DFT results

We ran DFT-PBEsol on AgZn₂InSe₄ (I4̄2m) and found that its calculated density is 5.614 g/cm3, its average nearest-neighbor distance ⟨dNN⟩ is 2.493 angstrom, its unit-cell parameter a is 5.822 angstrom, its c is 11.68 angstrom and its mean bond length between the Se site and its 4 nearest neighbours is 2.525 angstrom.

When AlCoPtNi (Pmmm) is calculated with EAM (force field), the cell volume per atom is 13.0 Å3/atom.